Simulation summary

compound	space group	functional	remark	energy relative to the composition-weighted average of CaMg2Sb2 and SrMg2Sb2 in their P-3m1 forms [meV/atom]
Sr2CaMg6Sb6	#162	HSE06	doubtful: it includes the strain energy of another functional's geometry	3.248